monoclinic MgBe₂Se₃ (magnesium beryllium selenide) (No. 9), free carriers (electrons) by HSE06 + SOC => Seebeck coefficient α for a doping density of 1e+18/cm³ at 600 K -477 μV/K, Seebeck coefficient α for a doping density of 1e+19/cm³ at 600 K -284 μV/K, Seebeck coefficient α for a doping density of 1e+20/cm³ at 600 K -140 μV/K
kesterite Ag₂ZnSiSe₄, free carriers (electrons) by HSE06 + SOC => Seebeck coefficient α for a doping density of 1e+18/cm³ at 600 K -345 μV/K, Seebeck coefficient α for a doping density of 1e+19/cm³ at 600 K -162 μV/K, Seebeck coefficient α for a doping density of 1e+20/cm³ at 600 K -50 μV/K
monoclinic Sc₂(SeO₃)₂(SeO₄) (No. 14), holes in the valence band by HSE06 hybrid DFT (remark: The holes are so heavy that they may hop rather than move in bands, which the calculation assumes) => Seebeck coefficient α for a doping density of 1e+18/cm³ at 600 K 746 μV/K, Seebeck coefficient α for a doping density of 1e+19/cm³ at 600 K 547 μV/K, Seebeck coefficient α for a doping density of 1e+20/cm³ at 600 K 348 μV/K, Seebeck coefficient α for a doping density of 1e+21/cm³ at 600 K 148 μV/K
monoclinic LiBa₂GaS₄ (lithium barium gallium sulfide) (No. 11), free carriers (electrons) by r²SCAN + SOC => Seebeck coefficient α for a doping density of 1e+18/cm³ at 600 K -498 μV/K, Seebeck coefficient α for a doping density of 1e+19/cm³ at 600 K -302 μV/K, Seebeck coefficient α for a doping density of 1e+20/cm³ at 600 K -128 μV/K
BaSb2 (P21/m), electrons by r²SCAN + SOC (remark: The undoped crystal's own electrons and holes change the coefficient by 10 μV/K or more up to 10²⁰ per cm³ at 300 K, up to 10²⁰ at 600 K and up to 10²¹ at 900 K, and the second set's often at heavier doping and lower temperature too. Those values hang on the overlap, and on giving electrons and holes the same relaxation time. r2SCAN can close a real gap) => Seebeck coefficient α for a doping density of 1e+18/cm³ at 600 K -36 μV/K, Seebeck coefficient α for a doping density of 1e+19/cm³ at 600 K -40 μV/K, Seebeck coefficient α for a doping density of 1e+20/cm³ at 600 K -73 μV/K, Seebeck coefficient α for a doping density of 1e+21/cm³ at 600 K -77 μV/K
SrAuScSe3 (P21/m), holes by HSE06 + SOC => Seebeck coefficient α for a doping density of 1e+18/cm³ at 600 K 430 μV/K, Seebeck coefficient α for a doping density of 1e+19/cm³ at 600 K 344 μV/K, Seebeck coefficient α for a doping density of 1e+20/cm³ at 600 K 164 μV/K, Seebeck coefficient α for a doping density of 1e+21/cm³ at 600 K 22 μV/K
tetragonal ZrOTe (No. 129), holes in the valence band by r²SCAN + SOC (remark: The undoped crystal's own electrons and holes change the coefficient by 10 μV/K or more up to 10¹⁸ per cm³ at 600 K and up to 10¹⁹ at 900 K, and the second set's often at heavier doping and lower temperature too. Those values hang on the gap, and on giving electrons and holes the same relaxation time. r2SCAN usually makes a gap too narrow. HSE06 gives these bands a gap of 1.03 eV) => Seebeck coefficient α for a doping density of 1e+18/cm³ at 600 K 520 μV/K, Seebeck coefficient α for a doping density of 1e+19/cm³ at 600 K 383 μV/K, Seebeck coefficient α for a doping density of 1e+20/cm³ at 600 K 218 μV/K, Seebeck coefficient α for a doping density of 1e+21/cm³ at 600 K 97 μV/K
tetragonal BeGeN₂ (No. 122), free carriers (electrons) by HSE06 + SOC => Seebeck coefficient α for a doping density of 1e+18/cm³ at 600 K -546 μV/K, Seebeck coefficient α for a doping density of 1e+19/cm³ at 600 K -350 μV/K, Seebeck coefficient α for a doping density of 1e+20/cm³ at 600 K -168 μV/K, Seebeck coefficient α for a doping density of 1e+21/cm³ at 600 K -51 μV/K
tetragonal Ag₂AlBSe₄ (No. 82), holes in the valence band by r²SCAN + SOC => Seebeck coefficient α for a doping density of 1e+18/cm³ at 600 K 743 μV/K, Seebeck coefficient α for a doping density of 1e+19/cm³ at 600 K 545 μV/K, Seebeck coefficient α for a doping density of 1e+20/cm³ at 600 K 349 μV/K, Seebeck coefficient α for a doping density of 1e+21/cm³ at 600 K 166 μV/K
orthorhombic Nb₂C (niobium carbide) (No. 62), holes in the valence band by r²SCAN + SOC (remark: The undoped crystal's own electrons and holes change the coefficient by 10 μV/K or more up to 10²¹ per cm³ at 300 K, up to 10²¹ at 600 K and up to 10²¹ at 900 K, and the second set's often at heavier doping and lower temperature too. Those values, of which some even have their sign reversed, hang on the overlap, and on giving electrons and holes the same relaxation time. r2SCAN can close a real gap) => Seebeck coefficient α for a doping density of 1e+18/cm³ at 600 K -45 μV/K, Seebeck coefficient α for a doping density of 1e+19/cm³ at 600 K -45 μV/K, Seebeck coefficient α for a doping density of 1e+20/cm³ at 600 K -44 μV/K, Seebeck coefficient α for a doping density of 1e+21/cm³ at 600 K -29 μV/K
hexagonal CsNdO₂ (cesium neodymium oxide) (No. 194), free carriers (electrons) by r²SCAN + SOC => Seebeck coefficient α for a doping density of 1e+18/cm³ at 600 K -611 μV/K, Seebeck coefficient α for a doping density of 1e+19/cm³ at 600 K -414 μV/K, Seebeck coefficient α for a doping density of 1e+20/cm³ at 600 K -223 μV/K, Seebeck coefficient α for a doping density of 1e+21/cm³ at 600 K -70 μV/K
YOF (Pnma), electrons by r²SCAN + SOC => Seebeck coefficient α for a doping density of 1e+18/cm³ at 600 K -580 μV/K, Seebeck coefficient α for a doping density of 1e+19/cm³ at 600 K -386 μV/K, Seebeck coefficient α for a doping density of 1e+20/cm³ at 600 K -228 μV/K, Seebeck coefficient α for a doping density of 1e+21/cm³ at 600 K -155 μV/K
monoclinic La₂O₂(SO₄) (No. 15), holes in the valence band by HSE06 + SOC => Seebeck coefficient α for a doping density of 1e+18/cm³ at 600 K 818 μV/K, Seebeck coefficient α for a doping density of 1e+19/cm³ at 600 K 620 μV/K, Seebeck coefficient α for a doping density of 1e+20/cm³ at 600 K 421 μV/K, Seebeck coefficient α for a doping density of 1e+21/cm³ at 600 K 221 μV/K
monoclinic Se₂S (No. 4), free carriers (electrons) by r²SCAN + SOC => Seebeck coefficient α for a doping density of 1e+18/cm³ at 600 K -708 μV/K, Seebeck coefficient α for a doping density of 1e+19/cm³ at 600 K -510 μV/K, Seebeck coefficient α for a doping density of 1e+20/cm³ at 600 K -316 μV/K, Seebeck coefficient α for a doping density of 1e+21/cm³ at 600 K -143 μV/K
hexagonal Te₂Se (No. 186), holes in the valence band by r²SCAN + SOC (remark: The undoped crystal's own electrons and holes change the coefficient by 10 μV/K or more up to 10¹⁹ per cm³ at 600 K and up to 10²⁰ at 900 K, and the second set's often at heavier doping and lower temperature too. Those values, of which some even have their sign reversed, hang on the gap, and on giving electrons and holes the same relaxation time. r2SCAN usually makes a gap too narrow. HSE06 gives these bands a gap of 0.41 eV) => Seebeck coefficient α for a doping density of 1e+18/cm³ at 600 K 30 μV/K, Seebeck coefficient α for a doping density of 1e+19/cm³ at 600 K 392 μV/K, Seebeck coefficient α for a doping density of 1e+20/cm³ at 600 K 316 μV/K, Seebeck coefficient α for a doping density of 1e+21/cm³ at 600 K 134 μV/K
orthorhombic CsSCN (No. 62), holes in the valence band by HSE06 + SOC => Seebeck coefficient α for a doping density of 1e+18/cm³ at 600 K 811 μV/K, Seebeck coefficient α for a doping density of 1e+19/cm³ at 600 K 612 μV/K, Seebeck coefficient α for a doping density of 1e+20/cm³ at 600 K 413 μV/K, Seebeck coefficient α for a doping density of 1e+21/cm³ at 600 K 211 μV/K
monoclinic InGeS₃ (No. 12), free carriers (electrons) by r²SCAN + SOC (remark: The undoped crystal's own electrons and holes change the coefficient by 10 μV/K or more up to 10¹⁸ per cm³ at 900 K, and the second set's often at heavier doping and lower temperature too. Those values hang on the gap, and on giving electrons and holes the same relaxation time. r2SCAN usually makes a gap too narrow. HSE06 gives these bands a gap of 1.41 eV) => Seebeck coefficient α for a doping density of 1e+18/cm³ at 600 K -557 μV/K, Seebeck coefficient α for a doping density of 1e+19/cm³ at 600 K -361 μV/K, Seebeck coefficient α for a doping density of 1e+20/cm³ at 600 K -180 μV/K, Seebeck coefficient α for a doping density of 1e+21/cm³ at 600 K -45 μV/K
monoclinic Ag₂HgGeS₄ (No. 7), holes in the valence band by r²SCAN + SOC (remark: The undoped crystal's own electrons and holes change the coefficient by 10 μV/K or more up to 10¹⁹ per cm³ at 900 K, and the second set's often at heavier doping and lower temperature too. Those values hang on the gap, and on giving electrons and holes the same relaxation time. r2SCAN usually makes a gap too narrow. HSE06 gives these bands a gap of 1.54 eV) => Seebeck coefficient α for a doping density of 1e+18/cm³ at 600 K 679 μV/K, Seebeck coefficient α for a doping density of 1e+19/cm³ at 600 K 483 μV/K, Seebeck coefficient α for a doping density of 1e+20/cm³ at 600 K 291 μV/K, Seebeck coefficient α for a doping density of 1e+21/cm³ at 600 K 129 μV/K
BiSbF8 (P21/m), electrons by r²SCAN + SOC => Seebeck coefficient α for a doping density of 1e+18/cm³ at 600 K -589 μV/K, Seebeck coefficient α for a doping density of 1e+19/cm³ at 600 K -391 μV/K, Seebeck coefficient α for a doping density of 1e+20/cm³ at 600 K -204 μV/K, Seebeck coefficient α for a doping density of 1e+21/cm³ at 600 K -69 μV/K
hexagonal Ba₃Pt₂ZrO₉ (barium platinum zirconium oxide) (No. 194), holes in the valence band by r²SCAN + SOC (remark: The holes are so heavy that they may hop rather than move in bands, which the calculation assumes) => Seebeck coefficient α for a doping density of 1e+18/cm³ at 600 K 774 μV/K, Seebeck coefficient α for a doping density of 1e+19/cm³ at 600 K 576 μV/K, Seebeck coefficient α for a doping density of 1e+20/cm³ at 600 K 378 μV/K, Seebeck coefficient α for a doping density of 1e+21/cm³ at 600 K 181 μV/K
chalcopyrite InAlAs₂ (No. 122), holes in the valence band by HSE06 + SOC => Seebeck coefficient α for a doping density of 1e+18/cm³ at 600 K 580 μV/K, Seebeck coefficient α for a doping density of 1e+19/cm³ at 600 K 384 μV/K, Seebeck coefficient α for a doping density of 1e+20/cm³ at 600 K 204 μV/K, Seebeck coefficient α for a doping density of 1e+21/cm³ at 600 K 86 μV/K
tetragonal Sr₄SnTe₅ (strontium tin telluride) (No. 139), free carriers (electrons) by r²SCAN + SOC (remark: The undoped crystal's own electrons and holes change the coefficient by 10 μV/K or more up to 10¹⁸ per cm³ at 900 K, and the second set's often at heavier doping and lower temperature too. Those values hang on the gap, and on giving electrons and holes the same relaxation time. r2SCAN usually makes a gap too narrow. HSE06 gives these bands a gap of 1.08 eV) => Seebeck coefficient α for a doping density of 1e+18/cm³ at 600 K -493 μV/K, Seebeck coefficient α for a doping density of 1e+19/cm³ at 600 K -299 μV/K, Seebeck coefficient α for a doping density of 1e+20/cm³ at 600 K -146 μV/K, Seebeck coefficient α for a doping density of 1e+21/cm³ at 600 K -58 μV/K
orthorhombic BiCuSe₂ (bismuth copper selenide) (No. 62), holes in the valence band by r²SCAN + SOC (remark: The undoped crystal's own electrons and holes change the coefficient by 10 μV/K or more up to 10¹⁹ per cm³ at 600 K and up to 10²⁰ at 900 K, and the second set's often at heavier doping and lower temperature too. Those values, of which some even have their sign reversed, hang on the gap, and on giving electrons and holes the same relaxation time. r2SCAN usually makes a gap too narrow. HSE06 gives these bands a gap of 0.75 eV) => Seebeck coefficient α for a doping density of 1e+18/cm³ at 600 K -178 μV/K, Seebeck coefficient α for a doping density of 1e+19/cm³ at 600 K 116 μV/K, Seebeck coefficient α for a doping density of 1e+20/cm³ at 600 K 300 μV/K, Seebeck coefficient α for a doping density of 1e+21/cm³ at 600 K 134 μV/K
InGaAsP (R3m), holes by r²SCAN + SOC (remark: The undoped crystal's own electrons and holes change the coefficient by 10 μV/K or more up to 10¹⁸ per cm³ at 600 K and up to 10¹⁹ at 900 K, and the second set's often at heavier doping and lower temperature too. Those values, of which some even have their sign reversed, hang on the gap, and on giving electrons and holes the same relaxation time. r2SCAN usually makes a gap too narrow. HSE06 gives these bands a gap of 0.61 eV) => Seebeck coefficient α for a doping density of 1e+18/cm³ at 600 K 153 μV/K, Seebeck coefficient α for a doping density of 1e+19/cm³ at 600 K 309 μV/K, Seebeck coefficient α for a doping density of 1e+20/cm³ at 600 K 167 μV/K, Seebeck coefficient α for a doping density of 1e+21/cm³ at 600 K 61 μV/K
rhombohedral BaSrCr₂O₈ (barium strontium chromium oxide) (No. 148), free carriers (electrons) by HSE06 + SOC (remark: The electrons are so heavy that they may hop rather than move in bands, which the calculation assumes) => Seebeck coefficient α for a doping density of 1e+18/cm³ at 600 K -874 μV/K, Seebeck coefficient α for a doping density of 1e+19/cm³ at 600 K -675 μV/K, Seebeck coefficient α for a doping density of 1e+20/cm³ at 600 K -477 μV/K, Seebeck coefficient α for a doping density of 1e+21/cm³ at 600 K -278 μV/K
matlockite-type BiOI, free carriers (electrons) by r²SCAN + SOC => Seebeck coefficient α for a doping density of 1e+18/cm³ at 600 K -513 μV/K, Seebeck coefficient α for a doping density of 1e+19/cm³ at 600 K -315 μV/K, Seebeck coefficient α for a doping density of 1e+20/cm³ at 600 K -124 μV/K, Seebeck coefficient α for a doping density of 1e+21/cm³ at 600 K -52 μV/K
cubic Sm-Bi compound SmBi (No. 225), holes in the valence band by r²SCAN + SOC (remark: The undoped crystal's own electrons and holes change the coefficient by 10 μV/K or more up to 10²¹ per cm³ at 300 K, up to 10²¹ at 600 K and up to 10²¹ at 900 K, and the second set's often at heavier doping and lower temperature too. Those values, of which some even have their sign reversed, hang on the overlap, and on giving electrons and holes the same relaxation time. r2SCAN can close a real gap. In the DFT code and without spin-orbit coupling, HSE06 gives these bands no gap) => Seebeck coefficient α for a doping density of 1e+18/cm³ at 600 K -17 μV/K, Seebeck coefficient α for a doping density of 1e+19/cm³ at 600 K -17 μV/K, Seebeck coefficient α for a doping density of 1e+20/cm³ at 600 K -16 μV/K, Seebeck coefficient α for a doping density of 1e+21/cm³ at 600 K 6 μV/K
tetragonal Rb₂PtH₄ (rubidium platinum hydride) (No. 136), free carriers (electrons) by r²SCAN + SOC => Seebeck coefficient α for a doping density of 1e+18/cm³ at 600 K -712 μV/K, Seebeck coefficient α for a doping density of 1e+19/cm³ at 600 K -514 μV/K, Seebeck coefficient α for a doping density of 1e+20/cm³ at 600 K -318 μV/K, Seebeck coefficient α for a doping density of 1e+21/cm³ at 600 K -136 μV/K
monoclinic Mg₅CdO₆ (magnesium cadmium oxide) (No. 12), holes in the valence band by r²SCAN + SOC => Seebeck coefficient α for a doping density of 1e+18/cm³ at 600 K 669 μV/K, Seebeck coefficient α for a doping density of 1e+19/cm³ at 600 K 471 μV/K, Seebeck coefficient α for a doping density of 1e+20/cm³ at 600 K 278 μV/K, Seebeck coefficient α for a doping density of 1e+21/cm³ at 600 K 125 μV/K
monoclinic CaMoN₃ (calcium molybdenum nitride) (No. 12), holes in the valence band by r²SCAN + SOC (remark: The undoped crystal's own electrons and holes change the coefficient by 10 μV/K or more up to 10¹⁹ per cm³ at 900 K, and the second set's often at heavier doping and lower temperature too. Those values hang on the gap, and on giving electrons and holes the same relaxation time. r2SCAN usually makes a gap too narrow. HSE06 gives these bands a gap of 1.73 eV) => Seebeck coefficient α for a doping density of 1e+18/cm³ at 600 K 811 μV/K, Seebeck coefficient α for a doping density of 1e+19/cm³ at 600 K 614 μV/K, Seebeck coefficient α for a doping density of 1e+20/cm³ at 600 K 415 μV/K, Seebeck coefficient α for a doping density of 1e+21/cm³ at 600 K 212 μV/K
tetragonal BaSnF₄ (barium tin fluoride) (No. 129), free carriers (electrons) by r²SCAN + SOC => Seebeck coefficient α for a doping density of 1e+18/cm³ at 600 K -630 μV/K, Seebeck coefficient α for a doping density of 1e+19/cm³ at 600 K -432 μV/K, Seebeck coefficient α for a doping density of 1e+20/cm³ at 600 K -234 μV/K, Seebeck coefficient α for a doping density of 1e+21/cm³ at 600 K -57 μV/K
triclinic Bi₂S₆O₂₁ (No. 2), free carriers (electrons) by r²SCAN + SOC (remark: The electrons are so heavy that they may hop rather than move in bands, which the calculation assumes) => Seebeck coefficient α for a doping density of 1e+18/cm³ at 600 K -724 μV/K, Seebeck coefficient α for a doping density of 1e+19/cm³ at 600 K -525 μV/K, Seebeck coefficient α for a doping density of 1e+20/cm³ at 600 K -326 μV/K, Seebeck coefficient α for a doping density of 1e+21/cm³ at 600 K -116 μV/K